[PBE+D3(BJ)] monoclinic Hf3SSe5 (Cm, monoclinic), isolated sheet, 1 layer: electron affinity = 5.0 eV